We ran PET-MAD-S 1.6 (machine-learned potential) on rhombohedral AgRb2Fr3SbP (space group No. 160) and found that its volume is 41.3 Å³/atom.
We ran r²SCAN on trigonal HfBaN2O8 (space group No. 147) and found that its volume is 12.3 Å³/atom.
We ran HISS+SOC on hexagonal NbNaTe2 (space group No. 187) and found that its volume is 25.1 Å³/atom.
We ran GGA-PBEsol on monoclinic AgBSe2 (space group No. 15) and found that its volume is 18.1 Å³/atom.
We ran r²SCAN+rVV10 on hexagonal AlMo4GeC2 (space group No. 187) ((10-10) in-plane biaxial strain of -1.2%) and found that its volume is 13.0 Å³/atom.
When triclinic CuAg2PO4 (space group No. 1) (+0.8% axial strain in the [001] direction) is calculated with SevenNet-l3i5 (machine-learned potential), the volume is 13.5 Å³/atom.
When trigonal HfLaPO6 (space group No. 149) is calculated with HSE, the volume is 12.5 Å³/atom.
We ran r²SCAN on rhombohedral Zn4Hg3Te7 (space group No. 160) (ordered, space group R3m, 14% unlike pairs) and found that its volume is 31.5 Å³/atom.
When CsIBr (space group Cm) (Cm order with 100% unlike pairs) is calculated with MACE-MPA-0 (machine-learned potential), the volume is 55.9 Å³/atom.
We ran GGA-PBEsol on rhombohedral MoTi3C4 (space group No. 166) and found that its volume is 9.9 Å³/atom.
We ran r²SCAN+rVV10 on MnPdSeS3 (space group Cm) (+1.6% uniaxial strain along [010]) and found that its volume is 19.0 Å³/atom.
We ran PET-OMat-S (machine-learned potential) on tetragonal Al3CuCo (space group No. 107) (remark: doubtful: it relaxed to a cell whose proportions differ from the given one's by over 8%) and found that its volume is 13.3 Å³/atom.
When monoclinic Sn4Al2Sr3 (space group No. 12) is calculated with r²SCAN, the volume is 29.7 Å³/atom.
When rhombohedral Y4SeS2 (space group No. 166) is calculated with SG4, the volume is 23.2 Å³/atom.
We ran r²SCAN+D4 on monoclinic CdLi4N2 (space group No. 12) ((0001) in-plane biaxial strain of +1.2%) and found that its volume is 11.1 Å³/atom.
When Ru3PtAl4 (space group R-3m) is calculated with PET-OMat-S (machine-learned potential), the volume is 13.7 Å³/atom.
We ran DFT-LDA on monoclinic ScC2 (space group No. 12) and found that its volume is 10.5 Å³/atom.
When orthorhombic Ni3Cr3Ca2SrP6 (space group No. 22) (pressure: 3 GPa) is calculated with r²SCAN, the volume is 15.7 Å³/atom.
When orthorhombic MoV4Ta (space group No. 65) is calculated with HSE, the volume is 14.3 Å³/atom.
When Pb2CrWO6 (space group Fm-3m) (+0.8% uniaxial strain along [110]) is calculated with r²SCAN, the volume is 12.4 Å³/atom.
We ran r²SCAN on monoclinic ordered Mg0.8Zn0.2Se0.2Te0.8 (space group No. 8) ((001) in-plane biaxial strain of +2.25%) and found that its volume is 31.7 Å³/atom.
When orthorhombic ordered Cs2CaCl2I0.5Br1.5 (space group No. 38) (-0.5% axial strain in the [010] direction) is calculated with GGA-PBEsol, the volume is 37.1 Å³/atom.
When BaSr2Ti3O9 (space group P4/mmm) (+0.5% biaxial strain in the (100) plane) is calculated with GGA-PBEsol, the volume is 12.2 Å³/atom.
When triclinic As4SO7 (space group No. 2) (pressure: 3 GPa) is calculated with rev-vdW-DF2, the volume is 14.3 Å³/atom.